Computed values

Task: estimate the LDA result for a neutral Ag vacancy in Ag2PbMnCl6 (R-3) (30-atom cell).
Answer: net spin moment of the cell 14 μB and largest spin moment on one atom 4.663 μB

Task: estimate the HSE result for neutral Nb_{Al} in tetragonal Al4 Nb2 Y1 (I4/mmm) (28-atom host supercell) (remark: doubtful: the average over energy may be far from the value at the Fermi level itself, and can even change the other way).
Answer: density of states within about 0.4 eV of the Fermi level 0.476 states/eV per atom

Task: estimate the r²SCAN result for orthorhombic Ba1 Pd1 Zn2 (Cmcm).
Answer: density of states within about 0.2 eV of the Fermi level 0.455 states/eV per atom

Q: What does r²SCAN give for neutral v_{Ge} in monoclinic Ge1 O8 Si1 Sn2 (P2/m) (48-atom host supercell) (remark: doubtful: the moment doesn't fit the electron count, so bands are partly filled on this k-mesh)?
A: The net spin moment of the cell is 3.889 μB and the largest spin moment on one atom is 0.532 μB.